Computed values

Calculations on Pm-3n Mo3Si(110) on R3m GeTe(11-20) with r²SCAN+rVV10 with HSE06 band edges (remark: this method failed a lab check: a barrier's change between two metals on one substrate) yield an n-type Schottky barrier height of 0.75 eV. With r²SCAN+rVV10, we obtain for Bi (0001) on a BaAl₂O₄ (0001) substrate a shortest nearest-neighbor distance across the interface of 2.93 Å and an interface dipole potential of -0.12 eV. Calculations on the 2D heterostructure MoSTe/HfSeS with r²SCAN+rVV10 with HSE06 band edges (remark: unreliable, as it has next to no gap; this method failed a lab check: barrier for holes) yield a valence band discontinuity ΔEv (positive if higher in the bottom layer) of -1.240 eV. Calculations on Ti (10-11) on a Li (110) substrate with r²SCAN+rVV10 yield an interfacial work of separation of 2.02 J/m2, a shortest nearest-neighbor distance across the interface of 2.80 Å and a contact potential Vc of 0.78 eV. With r²SCAN+rVV10, we obtain for Rh (001) on top of scheelite-type LiYF₄ (101) (remark: this method failed a lab check: a work of adhesion's change between two substrates) an interfacial work of separation of 0.60 J/m2, a work of adhesion (limited to the metal's work of cohesion) of 0.60 J/m2 and a contact angle (CA) of 144 deg. Calculations on Ta (110) on top of MnP-type NiGe (210) with r²SCAN+rVV10 (remark: this method failed its lab check) yield an interfacial work of separation of 3.63 J/m2, a work of adhesion (limited to the metal's work of cohesion) of 3.63 J/m2 and a contact angle (CA) of 74 deg. With r²SCAN+rVV10, we obtain for I4/mcm CuAl2(211) on Pca21 HfO2(110) a shortest nearest-neighbor distance across the interface of 1.79 Å and an interface dipole potential of 1.56 eV. With r²SCAN+rVV10, we obtain for MgAu (111) on a trigonal Pr₂O₃ (0001) substrate (remark: this method failed a lab check: work of separation) an interfacial work of separation of 1.25 J/m2.